DFT results

Compound, Functional, Remark, Result
single Zr atom on unsupported 1H-phase MoS2 monolayer with one substitutional O at an upper-face S site, rev-vdW-DF2 on r2SCAN+rVV10 geometries, "not checked against measurements; from below, a trap on the path costs more to leave; assumes that the spin changes freely", "energy barrier for penetration through the sheet from above, measured from the landing site 3.06 eV; energy barrier for penetration through the sheet from below, measured from the landing site 1.69 eV"
Ni adatom on free-standing 1H-WS2 monolayer with a W monovacancy, rev-vdW-DF2 on r2SCAN+rVV10 geometries, not checked against measurements; leaving the opening costs more, "E_b for penetration through the sheet, from the landing site 0.09 eV"
single Fe atom on freestanding pristine monolayer 1H-TaS2, RPBE on rev-vdW-DF2 geometries, not checked against measurements; assumes that the spin changes freely, "E_b for penetration through the sheet, from the landing site 2.63 eV"
one Ru atom on free-standing monolayer 1H-WS2 with one S vacancy in the upper face, RPBE on r2SCAN+rVV10 geometries, not checked against measurements, "energy barrier for penetration through the sheet from above, measured from the landing site 4.95 eV; energy barrier for penetration through the sheet from below, measured from the landing site 3.02 eV"